compound	space group	theory	mixing enthalpy with respect to P1 In5SnSb3Te and P1 In5SnAs3Te [meV per atom]
In5SnSbAs2Te	No. 1	DFT (r2SCAN)	3.284